beta-Si3N4 in P63/m, Y on Si's site, charge -1, atom: Si with 4 N at 1.65 to 1.74 Å, 3.2 Å from the defect by PBEsol ΔSCF on r2SCAN geometries (remark: such values missed their lab check; the frozen core may make Si's shifts 10 to 20% too large) => core-level Si 2p binding-energy shift (relative to the perfect crystal) -0.87 eV